| compound | symmetry | functional | remark | result |
|---|---|---|---|---|
| MgInSc2Ni | Cmcm | HSE06 | - | DOS near EF (about ±0.4 eV) 0.336 states/eV per atom; highest zone-center phonon frequency of the computed cell 268.2 cm⁻¹ |
| ZrIr2Fe | P4/mmm, No. 123 | r2SCAN | doubtful: it relaxed to a cell whose proportions differ from the given one's by over 8% | DOS near EF (about ±0.4 eV) 0.634 states/eV per atom; spin polarization near the Fermi level -61.00 %; highest zone-center phonon frequency of the computed cell 243.8 cm⁻¹; maximum local spin moment 3.284 μB |
| Cd6Se2Te3S | C2, No. 5 | PBEsol | - | DOS near EF (about ±0.4 eV) 0.278 states/eV per atom |
| Co4CuAgAl2 | Cmmm | HISS | - | DOS near EF (about ±0.4 eV) 0.216 states/eV per atom; spin polarization near the Fermi level 18.48 %; highest zone-center phonon frequency of the computed cell 302.9 cm⁻¹; maximum local spin moment 1.907 μB |
| Zr2Nb2AlGa | Cmcm | mBEEF | - | DOS near EF (about ±0.4 eV) 0.779 states/eV per atom |
| Nb3AlC2 | P63/mmc, No. 194 | r²SCAN+SOC | - | DOS near EF (about ±0.4 eV) 0.264 states/eV per atom |
| Mg2Au2Al | C2/m, No. 12 | optB86b-vdW | - | DOS near EF (about ±0.4 eV) 0.296 states/eV per atom |
| La3AuGa2 | P4/mmm, No. 123 | PBEsol | - | DOS near EF (about ±0.4 eV) 0.808 states/eV per atom |